Task: estimate the r2SCAN+rVV10 result for the reaction Si-O + H2O → Si-OH + H-O of one molecule with one Si-O bond in amorphous SiO_x network with stoichiometry x = 1.75 (represented by Si40O70) (reactant geometry with the molecule by one typical bond, r(Si–O) = 1.62 Å, θ(Si–O–Si) = 125°, CN(attacked Si) = 4 O, CN(leaving O) = 2 Si) (remark: the glass is a bond-switching model).
Answer: interatomic distance from the attacked Si center to the leaving-group O 1.62 Å, d(Si–O) between the attacked atom and the O from the molecule 3.87 Å, r(O_mol···H_transferred) 0.97 Å and separation between the departing oxygen and the hydrogen being transferred 3.58 Å

Task: estimate the r2SCAN+rVV10 result for the reaction Si-OH + H2 → Si-H + H2O of one molecule with one Si-OH bond in amorphous SiO2 with one OH group to six Si (modelled as Si36O75H6) (at one 1.62 Å bond picked as typical, with the attacked Si bonded to 4 O, and the leaving O to 1 H and 1 Si at an angle of 116° to the bond, with the molecule beside it, before it reacts) (remark: the glass is a bond-switching model).
Answer: interatomic distance from the attacked Si center to the leaving-group O 1.63 Å, Si···H separation of the attacked centre and the guest molecule's attacking atom 3.45 Å, distance between the attacking H of the molecule and the transferred H 0.74 Å and separation between the departing oxygen and the hydrogen being transferred 3.21 Å

Q: What does r2SCAN+rVV10 give for the reaction Si-O + HF → Si-F + H-O of one molecule with one Si-O bond in SiO2 glass of ordinary density modelled by the bond-switching method (before reaction, molecule adjacent to a single bond of length 1.64 Å selected for low TS energy, target Si bound to 4 O, departing O bound to 2 Si with a bond angle of 129°) (remark: the glass is a bond-switching model)?
A: The interatomic distance from the attacked Si center to the leaving-group O is 1.64 Å, the d(Si–F) between the attacked atom and the F from the molecule is 4.37 Å, the r(F_mol···H_transferred) is 0.95 Å and the separation between the departing oxygen and the hydrogen being transferred is 3.46 Å.

Q: What does r2SCAN+rVV10 give for the reaction Si-O + NH3 → Si-NH2 + H-O of one molecule with one Si-O bond in Si22C22O33H66 supercell representing low-k OSG (SiCOH) with one terminal methyl per Si (in the final state after cleaving one typical 1.63 Å bond of a 148° Si–O–Si bridge, attacked Si center with 3 O and 1 C ligands, leaving O linked to 2 Si) (remark: the glass is a bond-switching model)?
A: The interatomic distance from the attacked Si center to the leaving-group O is 3.41 Å, the d(Si–N) between the attacked atom and the N from the molecule is 1.74 Å, the r(N_mol···H_transferred) is 1.70 Å and the separation between the departing oxygen and the hydrogen being transferred is 1.00 Å.

Q: What does r2SCAN+rVV10 give for the reaction Si-O + NH3 → Si-NH2 + H-O of one molecule with one Si-O bond in borophosphosilicate glass (BPSG) with 3 B and 2 P atoms per 14 Si atoms (Si28B6P4O75 cell) (at one 1.65 Å bond picked for a low product, with the attacked Si bonded to 4 O, and the leaving O to 1 P and 1 Si at an angle of 137° to the bond, at the transition state) (remark: the glass is a bond-switching model)?
A: The interatomic distance from the attacked Si center to the leaving-group O is 2.55 Å, the d(Si–N) between the attacked atom and the N from the molecule is 1.79 Å, the r(N_mol···H_transferred) is 1.03 Å and the separation between the departing oxygen and the hydrogen being transferred is 1.75 Å.

Task: estimate the r2SCAN+rVV10 result for the reaction Si-O + H2O → Si-OH + H-O of one molecule with one Si-O bond in organosilicate glass (SiCOH) with two methyl groups to three Si (modelled as Si27C18O45H54) (at one 1.61 Å bond picked for a low transition state, with the attacked Si bonded to 4 O, and the leaving O to 2 Si at an angle of 133° to the bond, with the molecule beside it, before it reacts) (remark: the glass is a bond-switching model).
Answer: interatomic distance from the attacked Si center to the leaving-group O 1.61 Å, d(Si–O) between the attacked atom and the O from the molecule 3.18 Å, r(O_mol···H_transferred) 0.97 Å and separation between the departing oxygen and the hydrogen being transferred 2.96 Å

Task: estimate the r2SCAN+rVV10 result for the reaction Si-O + HBr → Si-Br + H-O of one molecule with one Si-O bond in amorphous organosilicate dielectric (SiCOH) with a CH2 bridge fraction of 0.25 (model composition Si32C16O48H32) (single typical site, bond length 1.62 Å, target Si coordination: 4 O, leaving O coordination: 2 Si, bond angle at O: 136°, evaluated for the reaction product) (remark: the glass is a bond-switching model; the attacked bond doesn't fully break).
Answer: interatomic distance from the attacked Si center to the leaving-group O 2.00 Å, d(Si–Br) between the attacked atom and the Br from the molecule 2.32 Å, r(Br_mol···H_transferred) 3.61 Å and separation between the departing oxygen and the hydrogen being transferred 0.98 Å

Q: What does r2SCAN+rVV10 give for the reaction Si-O + H2 → Si-H + H-O of one molecule with one Si-O bond in P-doped amorphous SiO2 (PSG) with eight Si atoms for every P atom (simulation cell Si32P4O74) (at one 1.63 Å bond picked for a low product, with the attacked Si bonded to 4 O, and the leaving O to 2 Si at an angle of 156° to the bond, with the molecule beside it, before it reacts) (remark: the glass is a bond-switching model)?
A: The interatomic distance from the attacked Si center to the leaving-group O is 1.63 Å, the Si···H separation of the attacked centre and the guest molecule's attacking atom is 3.16 Å, the distance between the attacking H of the molecule and the transferred H is 0.74 Å and the separation between the departing oxygen and the hydrogen being transferred is 2.45 Å.

Task: estimate the r2SCAN+rVV10 result for the reaction Si-O + H2 → Si-H + H-O of one molecule with one Si-O bond in non-crystalline HfSiO4 (reactant geometry with the molecule by one typical bond, r(Si–O) = 1.62 Å, θ(Si–O–Si) = 133°, CN(attacked Si) = 4 O, CN(leaving O) = 2 Si) (remark: a learned potential made the glass).
Answer: interatomic distance from the attacked Si center to the leaving-group O 1.62 Å, Si···H separation of the attacked centre and the guest molecule's attacking atom 3.35 Å, distance between the attacking H of the molecule and the transferred H 0.74 Å and separation between the departing oxygen and the hydrogen being transferred 3.07 Å

Task: estimate the r2SCAN+rVV10 result for the reaction Si-O + NH3 → Si-NH2 + H-O of one molecule with one Si-O bond in non-crystalline MgSiO3 (reactant geometry with the molecule by one typical bond, r(Si–O) = 1.63 Å, θ(Si–O–Si) = 125°, CN(attacked Si) = 4 O, CN(leaving O) = 2 Si) (remark: a learned potential made the glass; other bonds change too).
Answer: interatomic distance from the attacked Si center to the leaving-group O 1.63 Å, d(Si–N) between the attacked atom and the N from the molecule 4.17 Å, r(N_mol···H_transferred) 1.02 Å and separation between the departing oxygen and the hydrogen being transferred 3.16 Å

Q: What does r2SCAN+rVV10 give for the reaction Si-O + NH3 → Si-NH2 + H-O of one molecule with one Si-O bond in non-crystalline Si2N2O (in the final state after cleaving one typical 1.61 Å bond of a 163° Si–O–Si bridge, attacked Si center with 1 O and 3 N ligands, leaving O linked to 2 Si) (remark: a learned potential made the glass; other bonds change too)?
A: The interatomic distance from the attacked Si center to the leaving-group O is 3.23 Å, the d(Si–N) between the attacked atom and the N from the molecule is 1.79 Å, the r(N_mol···H_transferred) is 3.23 Å and the separation between the departing oxygen and the hydrogen being transferred is 0.97 Å.

Q: What does r2SCAN+rVV10 give for the reaction Si-O + HF → Si-F + H-O of one molecule with one Si-O bond in fluorinated silicate glass (SiOF) containing 7 at.% F (Si36F8O68 cell) (before reaction, molecule adjacent to a single bond of length 1.63 Å selected for low TS energy, target Si bound to 4 O, departing O bound to 2 Si with a bond angle of 132°) (remark: the glass is a bond-switching model)?
A: The interatomic distance from the attacked Si center to the leaving-group O is 1.63 Å, the d(Si–F) between the attacked atom and the F from the molecule is 3.31 Å, the r(F_mol···H_transferred) is 0.94 Å and the separation between the departing oxygen and the hydrogen being transferred is 2.88 Å.

Task: estimate the r2SCAN+rVV10 result for the reaction Si-O + HCl → Si-Cl + H-O of one molecule with one Si-O bond in silicon oxycarbide (amorphous, 9 at% C, 0 at% H, model formula Si42C10O64) (in the final state after cleaving one typical 1.66 Å bond of a 129° Si–O–Si bridge, attacked Si center with 3 O and 1 C ligands, leaving O linked to 2 Si) (remark: the glass is a bond-switching model).
Answer: interatomic distance from the attacked Si center to the leaving-group O 2.90 Å, d(Si–Cl) between the attacked atom and the Cl from the molecule 2.04 Å, r(Cl_mol···H_transferred) 3.19 Å and separation between the departing oxygen and the hydrogen being transferred 0.97 Å

Task: estimate the r2SCAN+rVV10 result for the reaction Si-O + H2O → Si-OH + H-O of one molecule with one Si-O bond in amorphous SiOCN containing 11 atomic percent hydrogen (modeled as Si40O40N18C10H14) (at one 1.63 Å bond picked as typical, with the attacked Si bonded to 2 O, 1 N and 1 C, and the leaving O to 2 Si at an angle of 126° to the bond, in the product) (remark: the glass is a bond-switching model; the attacked bond doesn't fully break).
Answer: interatomic distance from the attacked Si center to the leaving-group O 1.93 Å, d(Si–O) between the attacked atom and the O from the molecule 1.69 Å, r(O_mol···H_transferred) 1.83 Å and separation between the departing oxygen and the hydrogen being transferred 0.99 Å

Q: What does r2SCAN+rVV10 give for the reaction Si-O + H2 → Si-H + H-O of one molecule with one Si-O bond in organosilicate glass (SiCOH) with CH3/Si = 1/3 (Si30C10O55H30 model) (reactant geometry with the molecule by one typical bond, r(Si–O) = 1.61 Å, θ(Si–O–Si) = 132°, CN(attacked Si) = 4 O, CN(leaving O) = 2 Si) (remark: the glass is a bond-switching model)?
A: The interatomic distance from the attacked Si center to the leaving-group O is 1.61 Å, the Si···H separation of the attacked centre and the guest molecule's attacking atom is 4.02 Å, the distance between the attacking H of the molecule and the transferred H is 0.75 Å and the separation between the departing oxygen and the hydrogen being transferred is 3.71 Å.

Task: estimate the r2SCAN+rVV10 result for the reaction Si-O + HF → Si-F + H-O of one molecule with one Si-O bond in BSG oxide with a 4:15 B-to-Si atomic ratio (simulation cell Si30B8O72) (in the final state, for one site chosen for a low-lying TS (bond length 1.63 Å, attacked Si neighbors: 4 O, leaving O neighbors: 2 Si, Si–O–Si angle: 133°)) (remark: the glass is a bond-switching model).
Answer: interatomic distance from the attacked Si center to the leaving-group O 3.65 Å, d(Si–F) between the attacked atom and the F from the molecule 1.61 Å, r(F_mol···H_transferred) 1.61 Å and separation between the departing oxygen and the hydrogen being transferred 0.96 Å

Task: estimate the r2SCAN+rVV10 result for the reaction Si-O + HF → Si-F + H-O of one molecule with one Si-O bond in non-crystalline Si4O5N2 (single typical site, bond length 1.59 Å, target Si coordination: 4 O, leaving O coordination: 2 Si, bond angle at O: 128°, evaluated for the reaction product) (remark: a learned potential made the glass; the attacked bond doesn't fully break).
Answer: interatomic distance from the attacked Si center to the leaving-group O 1.91 Å, d(Si–F) between the attacked atom and the F from the molecule 1.63 Å, r(F_mol···H_transferred) 3.20 Å and separation between the departing oxygen and the hydrogen being transferred 0.98 Å